DFT results

1. strontium magnesium chromium nitride (SrMg2CrN4) [#31], temp. 300 K: DFT (r2SCAN) lattice thermal conductivity κ_L in the a direction 9.1 W m-1 K-1, lattice thermal conductivity along [010] 4.9 W m-1 K-1, lattice thermal conductivity along the c axis 7.0 W m-1 K-1
2. lanthanum silver oxide (LaAgO2) [#194], temp. 300 K: DFT (r2SCAN) lattice thermal conductivity κ_L in the a direction 9.4 W m-1 K-1, lattice thermal conductivity along [010] 9.4 W m-1 K-1, lattice thermal conductivity along the c axis 13 W m-1 K-1
3. CrSTe [#216], temp. 300 K: DFT (r2SCAN) (remark: metallic, and in good metals electrons carry most of the heat; the lattice part leaves out scattering by electrons, so may be too high) lattice contribution to the thermal conductivity 1.5 W m-1 K-1, lattice thermal conductivity without isotope scattering 1.5 W m-1 K-1, κ_lat (grain size 100 nm) 1.2 W m-1 K-1, lattice heat diffusivity 0.90 mm²/s, volumetric heat capacity at constant volume 1.69 MJ/(m³ K), specific-heat-weighted anharmonic phonon linewidth in percent of frequency 2.8
4. strontium zinc arsenide (Sr2ZnAs2) [#36], temp. 300 K: r2SCAN+rVV10 lattice contribution to the thermal conductivity 1.5 W m-1 K-1, lattice thermal conductivity without isotope scattering 1.5 W m-1 K-1, κ_lat (grain size 100 nm) 1.2 W m-1 K-1, lattice heat diffusivity 1.0 mm²/s, volumetric heat capacity at constant volume 1.49 MJ/(m³ K), specific-heat-weighted anharmonic phonon linewidth in percent of frequency 3.0
5. magnesium beryllium sulfide (MgBeS2) [#8], temp. 600 K: DFT (r2SCAN) lattice contribution to the thermal conductivity 9.4 W m-1 K-1, lattice thermal conductivity without isotope scattering 9.5 W m-1 K-1, κ_lat (grain size 100 nm) 6.6 W m-1 K-1, lattice heat diffusivity 4.4 mm²/s, volumetric heat capacity at constant volume 2.15 MJ/(m³ K), specific-heat-weighted anharmonic phonon linewidth in percent of frequency 1.9
6. Bi2IO4Y [#123], temp. 300 K: DFT (r2SCAN) lattice contribution to the thermal conductivity 6.0 W m-1 K-1, lattice thermal conductivity without isotope scattering 6.0 W m-1 K-1, κ_lat (grain size 100 nm) 4.6 W m-1 K-1, lattice heat diffusivity 3.1 mm²/s, volumetric heat capacity at constant volume 1.93 MJ/(m³ K), specific-heat-weighted anharmonic phonon linewidth in percent of frequency 2.9
7. AgNiGaF6 [P-31c], at 600 K: r2SCAN+U lattice contribution to the thermal conductivity 1.2 W m-1 K-1, lattice thermal conductivity without isotope scattering 1.2 W m-1 K-1, κ_lat (grain size 100 nm) 1.2 W m-1 K-1, lattice heat diffusivity 0.41 mm²/s, volumetric heat capacity at constant volume 2.93 MJ/(m³ K), specific-heat-weighted anharmonic phonon linewidth in percent of frequency 7.3
8. copper aluminum chromium selenide (CuAlCr4Se8) [#216], temp. 600 K: DFT (r2SCAN) lattice contribution to the thermal conductivity 4.6 W m-1 K-1, lattice thermal conductivity without isotope scattering 4.7 W m-1 K-1, κ_lat (grain size 100 nm) 2.7 W m-1 K-1, lattice heat diffusivity 2.3 mm²/s, volumetric heat capacity at constant volume 1.97 MJ/(m³ K), specific-heat-weighted anharmonic phonon linewidth in percent of frequency 2.0